compound  case  method  remark  segregation energy from an interstitial site in bulk CoSi2 (negative if bound) (most stable site) [eV]
interstitial B at the Σ11 (113)[1-10] symmetric tilt grain boundary in fluorite CoSi2  areal solute density 1/0.94 nm⁻²  r2SCAN  not checked against measurements  -1.56
interstitial B in the coincidence interface between N-terminated WC-type TaN(0001) and Si-terminated CoSi2(111)  1 solute per 0.86 nm², 7:12 surface unit cell match, twist angle 10.9°, TaN strain -2.2% and -2.2%  PBEsol  not checked against measurements; an idealized interface, with no sites tried inside the TaN; a lower structure may exist; the clean interface may be only metastable  -2.80